Calculated properties

SevenNet-0 (machine-learned potential) gives monoclinic ZrTiSi2 in P2_1/m (+3% biaxial strain in the (100) plane, other dimensions held) a strain energy of 27.53 meV atom⁻¹ and a mean in-plane normal stress in the tension-positive convention of 8.340 GPa.

r²SCAN gives trigonal TiSn4S8Se2 in P3m1 (remark: doubtful: it includes the strain energy of another functional's geometry) a formation enthalpy of -0.7 eV atom⁻¹.